[r2SCAN with HSE06's shift] amorphous 96.4HfO2-3.6La2O3 (mol%) (remark: a learned potential made the glass): theoretical Eg (Tauc) = 5.428 eV, refractive index at 633 nm = 2.086